Simulation summary

- amorphous SiO₂ surface with an F coverage of 4.1 nm⁻², etch step (*O)2SiF2 + CF3(g) → (*O)SiF2• + *OCF3 (CF3• breaking the Si-O back bond, from the O side; once the site has reacted with 1 HF), at a site where one Si atom starts bonded to F at 1.56, F at 1.57, O at 1.60, O at 1.60 Å, 1.45 nm² cell: RPBE//r2SCAN+rVV10 (remark: not checked against measurements; a structure isn't fully relaxed; one patch of a glass that a learned potential made; one site of one small amorphous model; the surface is metastable, as it has a lower form) pre-reaction adsorption energy, negative for a bound state 0.27 eV, energy change from the separated reactants to the product 1.62 eV
- NH₃-assisted hydrolysis of the Si–H bond of the silicon cluster model SiH₂(SiH₃)-H in aqueous solution, 3 further explicit waters, etchant at 1 mol/L, associative path: ωB97M-V/SMD//B3LYP-D4 (remark: this method missed its lab check) electronic energy ΔE of the prereaction complex referenced to the free reactants -17.8 kJ mol⁻¹, electronic energy of the first transition state (Si–O bond formation with hydrogen transfer) with respect to the isolated reactants 23.0 kJ mol⁻¹, electronic energy of the adduct intermediate relative to the separated reactants 12.5 kJ mol⁻¹, electronic energy of the second transition state relative to the separated reactants (Si-N forms, Si-H breaks and H transfer) 49.1 kJ/mol, electronic energy of the post-reaction complex with respect to the separated reactants -56.4 kJ mol⁻¹